Compound, Space group, Functional, Result
GdCuPb, P63/mmc, r2SCAN, bare plasma frequency ωpl 2.22 eV; Fermi velocity vF (rms) 4.59 ×10⁵ m/s; ρλ 51.8 ×10⁻¹⁶ Ω m²; lowest plasma frequency ωp 1.72 eV; max. plasma freq. 2.43 eV; resistivity scaling figure of merit ρλ for the best axis 45.7 ×10⁻¹⁶ Ω m²
MgIn, No. 141, r2SCAN, bare plasma frequency ωpl 8.33 eV; Fermi velocity vF (rms) 12.8 ×10⁵ m/s; ρλ 9.43 ×10⁻¹⁶ Ω m²; lowest plasma frequency ωp 8.03 eV; max. plasma freq. 8.90 eV; resistivity scaling figure of merit ρλ for the best axis 8.67 ×10⁻¹⁶ Ω m²
Ag4Zn2Al5, No. 12, r2SCAN, bare plasma frequency ωpl 5.56 eV; Fermi velocity vF (rms) 9.95 ×10⁵ m/s; ρλ 17.1 ×10⁻¹⁶ Ω m²; lowest plasma frequency ωp 5.19 eV; max. plasma freq. 6.13 eV; resistivity scaling figure of merit ρλ for the best axis 15.1 ×10⁻¹⁶ Ω m²
Ca2YCu4Ge4, No. 71, r2SCAN, bare plasma frequency ωpl 3.74 eV; Fermi velocity vF (rms) 4.87 ×10⁵ m/s; ρλ 18.5 ×10⁻¹⁶ Ω m²; lowest plasma frequency ωp 2.99 eV; max. plasma freq. 4.20 eV; resistivity scaling figure of merit ρλ for the best axis 15.0 ×10⁻¹⁶ Ω m²
Y2GaP, No. 63, r2SCAN, bare plasma frequency ωpl 2.93 eV; Fermi velocity vF (rms) 4.28 ×10⁵ m/s; ρλ 26.9 ×10⁻¹⁶ Ω m²; lowest plasma frequency ωp 1.12 eV; max. plasma freq. 3.58 eV; resistivity scaling figure of merit ρλ for the best axis 18.4 ×10⁻¹⁶ Ω m²
Ta5W2, No. 166, r2SCAN, bare plasma frequency ωpl 6.44 eV; Fermi velocity vF (rms) 5.50 ×10⁵ m/s; ρλ 7.08 ×10⁻¹⁶ Ω m²; lowest plasma frequency ωp 5.84 eV; max. plasma freq. 6.72 eV; resistivity scaling figure of merit ρλ for the best axis 6.48 ×10⁻¹⁶ Ω m²
Ni12ZnGe3, No. 123, r2SCAN, bare plasma frequency ωpl 2.30 eV; Fermi velocity vF (rms) 1.97 ×10⁵ m/s; ρλ 22.1 ×10⁻¹⁶ Ω m²; lowest plasma frequency ωp 1.86 eV; max. plasma freq. 2.49 eV; resistivity scaling figure of merit ρλ for the best axis 19.2 ×10⁻¹⁶ Ω m²
Zr2MnFe, No. 123, r2SCAN, bare plasma frequency ωpl 5.27 eV; Fermi velocity vF (rms) 4.49 ×10⁵ m/s; ρλ 8.55 ×10⁻¹⁶ Ω m²; lowest plasma frequency ωp 5.11 eV; max. plasma freq. 5.35 eV; resistivity scaling figure of merit ρλ for the best axis 8.01 ×10⁻¹⁶ Ω m²
CaAu3Ga3, P21/m, r2SCAN, bare plasma frequency ωpl 4.20 eV; Fermi velocity vF (rms) 6.03 ×10⁵ m/s; ρλ 18.4 ×10⁻¹⁶ Ω m²; lowest plasma frequency ωp 3.21 eV; max. plasma freq. 5.28 eV; resistivity scaling figure of merit ρλ for the best axis 12.4 ×10⁻¹⁶ Ω m²
Ca3SiN, No. 221, r2SCAN, bare plasma frequency ωpl 2.89 eV; Fermi velocity vF (rms) 3.47 ×10⁵ m/s; ρλ 22.2 ×10⁻¹⁶ Ω m²; spin polarization P of the electric current -33 %
YCu2F8, No. 97, r2SCAN, bare plasma frequency ωpl 0.78 eV; Fermi velocity vF (rms) 0.69 ×10⁵ m/s; ρλ 60.8 ×10⁻¹⁶ Ω m²; lowest plasma frequency ωp 0.67 eV; max. plasma freq. 0.97 eV; resistivity scaling figure of merit ρλ for the best axis 39.8 ×10⁻¹⁶ Ω m²
Sc2ZrZn, Imm2, r2SCAN, bare plasma frequency ωpl 3.29 eV; Fermi velocity vF (rms) 3.01 ×10⁵ m/s; ρλ 14.4 ×10⁻¹⁶ Ω m²; lowest plasma frequency ωp 2.65 eV; max. plasma freq. 4.12 eV; resistivity scaling figure of merit ρλ for the best axis 10.1 ×10⁻¹⁶ Ω m²
Mg2Rh5PdB2, No. 127, r2SCAN, bare plasma frequency ωpl 4.39 eV; Fermi velocity vF (rms) 3.87 ×10⁵ m/s; ρλ 11.3 ×10⁻¹⁶ Ω m²; lowest plasma frequency ωp 2.36 eV; max. plasma freq. 6.83 eV; resistivity scaling figure of merit ρλ for the best axis 5.10 ×10⁻¹⁶ Ω m²
ScMgRu, No. 63, r2SCAN, bare plasma frequency ωpl 4.28 eV; Fermi velocity vF (rms) 5.25 ×10⁵ m/s; ρλ 15.0 ×10⁻¹⁶ Ω m²; lowest plasma frequency ωp 3.66 eV; max. plasma freq. 4.82 eV; resistivity scaling figure of merit ρλ for the best axis 12.3 ×10⁻¹⁶ Ω m²
Er2FeSi2, No. 12, r2SCAN, bare plasma frequency ωpl 1.12 eV; Fermi velocity vF (rms) 1.67 ×10⁵ m/s; ρλ 71.4 ×10⁻¹⁶ Ω m²; lowest plasma frequency ωp 1.02 eV; max. plasma freq. 1.19 eV; resistivity scaling figure of merit ρλ for the best axis 61.4 ×10⁻¹⁶ Ω m²
C15 GdPt2, -, r2SCAN, bare plasma frequency ωpl 3.67 eV; Fermi velocity vF (rms) 4.42 ×10⁵ m/s; ρλ 17.6 ×10⁻¹⁶ Ω m²; spin polarization P of the electric current 9 %
Nb3Fe8Al, P3m1, r2SCAN, bare plasma frequency ωpl 2.23 eV; Fermi velocity vF (rms) 1.84 ×10⁵ m/s; ρλ 20.2 ×10⁻¹⁶ Ω m²; lowest plasma frequency ωp 2.20 eV; max. plasma freq. 2.25 eV; resistivity scaling figure of merit ρλ for the best axis 19.9 ×10⁻¹⁶ Ω m²
LaAgAuIn, No. 216, r2SCAN, bare plasma frequency ωpl 4.54 eV; Fermi velocity vF (rms) 7.06 ×10⁵ m/s; ρλ 17.5 ×10⁻¹⁶ Ω m²
ZrTi2InC, No. 123, r2SCAN, bare plasma frequency ωpl 2.87 eV; Fermi velocity vF (rms) 3.44 ×10⁵ m/s; ρλ 21.4 ×10⁻¹⁶ Ω m²; lowest plasma frequency ωp 2.85 eV; max. plasma freq. 2.91 eV; resistivity scaling figure of merit ρλ for the best axis 21.0 ×10⁻¹⁶ Ω m²
Cu6Zn2Si, C2/m, r2SCAN, bare plasma frequency ωpl 7.56 eV; Fermi velocity vF (rms) 10.1 ×10⁵ m/s; ρλ 9.05 ×10⁻¹⁶ Ω m²; lowest plasma frequency ωp 6.67 eV; max. plasma freq. 8.15 eV; resistivity scaling figure of merit ρλ for the best axis 7.93 ×10⁻¹⁶ Ω m²
Heusler Ru2MnSn, -, r2SCAN, bare plasma frequency ωpl 3.66 eV; Fermi velocity vF (rms) 3.50 ×10⁵ m/s; ρλ 13.9 ×10⁻¹⁶ Ω m²
Zr2O, No. 58, r2SCAN, bare plasma frequency ωpl 3.12 eV; Fermi velocity vF (rms) 3.93 ×10⁵ m/s; ρλ 21.2 ×10⁻¹⁶ Ω m²; lowest plasma frequency ωp 2.61 eV; max. plasma freq. 3.64 eV; resistivity scaling figure of merit ρλ for the best axis 16.1 ×10⁻¹⁶ Ω m²
Ba3PtIn3Sn2, No. 189, r2SCAN, bare plasma frequency ωpl 2.73 eV; Fermi velocity vF (rms) 3.99 ×10⁵ m/s; ρλ 29.0 ×10⁻¹⁶ Ω m²; lowest plasma frequency ωp 2.46 eV; max. plasma freq. 2.85 eV; resistivity scaling figure of merit ρλ for the best axis 25.8 ×10⁻¹⁶ Ω m²
TiV6W, No. 38, r2SCAN, bare plasma frequency ωpl 3.73 eV; Fermi velocity vF (rms) 2.50 ×10⁵ m/s; ρλ 9.77 ×10⁻¹⁶ Ω m²; lowest plasma frequency ωp 2.91 eV; max. plasma freq. 4.78 eV; resistivity scaling figure of merit ρλ for the best axis 6.42 ×10⁻¹⁶ Ω m²
Ag5Te4, P-1, r2SCAN, bare plasma frequency ωpl 2.53 eV; Fermi velocity vF (rms) 4.47 ×10⁵ m/s; ρλ 36.3 ×10⁻¹⁶ Ω m²; lowest plasma frequency ωp 1.97 eV; max. plasma freq. 2.98 eV; resistivity scaling figure of merit ρλ for the best axis 26.4 ×10⁻¹⁶ Ω m²
Ag2Ta2O7, No. 227, r2SCAN, bare plasma frequency ωpl 1.44 eV; Fermi velocity vF (rms) 1.72 ×10⁵ m/s; ρλ 48.7 ×10⁻¹⁶ Ω m²; spin polarization P of the electric current -94 %
WOs3, No. 194, r2SCAN, bare plasma frequency ωpl 6.16 eV; Fermi velocity vF (rms) 5.17 ×10⁵ m/s; ρλ 7.23 ×10⁻¹⁶ Ω m²; lowest plasma frequency ωp 4.79 eV; max. plasma freq. 8.26 eV; resistivity scaling figure of merit ρλ for the best axis 4.11 ×10⁻¹⁶ Ω m²
HfOsGe, No. 189, r2SCAN, bare plasma frequency ωpl 4.16 eV; Fermi velocity vF (rms) 5.30 ×10⁵ m/s; ρλ 16.2 ×10⁻¹⁶ Ω m²; lowest plasma frequency ωp 2.32 eV; max. plasma freq. 6.41 eV; resistivity scaling figure of merit ρλ for the best axis 7.44 ×10⁻¹⁶ Ω m²
SrCa2YSe4, P2/m, r2SCAN+rVV10, bare plasma frequency ωpl 3.33 eV; Fermi velocity vF (rms) 6.64 ×10⁵ m/s; ρλ 29.9 ×10⁻¹⁶ Ω m²; lowest plasma frequency ωp 3.12 eV; max. plasma freq. 3.57 eV; resistivity scaling figure of merit ρλ for the best axis 26.9 ×10⁻¹⁶ Ω m²
ScPdZn3, No. 221, r2SCAN, bare plasma frequency ωpl 3.00 eV; Fermi velocity vF (rms) 3.25 ×10⁵ m/s; ρλ 19.5 ×10⁻¹⁶ Ω m²
Ag2SnSe2, No. 166, r2SCAN, bare plasma frequency ωpl 1.28 eV; Fermi velocity vF (rms) 3.89 ×10⁵ m/s; ρλ 121 ×10⁻¹⁶ Ω m²; lowest plasma frequency ωp 1.24 eV; max. plasma freq. 1.30 eV; resistivity scaling figure of merit ρλ for the best axis 119 ×10⁻¹⁶ Ω m²
Ca3Ni2O7, No. 36, r2SCAN+U, bare plasma frequency ωpl 0.54 eV; Fermi velocity vF (rms) 0.99 ×10⁵ m/s; ρλ 219 ×10⁻¹⁶ Ω m²; lowest plasma frequency ωp 0.16 eV; max. plasma freq. 0.67 eV; resistivity scaling figure of merit ρλ for the best axis 153 ×10⁻¹⁶ Ω m²